Simulation summary

Mg2Rb2H4ClF (#139) by PBEsol+D3(BJ)-ATM (remark: doubtful: the cell and its end members may not have kept one structure) => ΔE_mix vs. P4/mmm RbMgH2F and P4/mmm RbMgH2Cl 19.78 meV per atom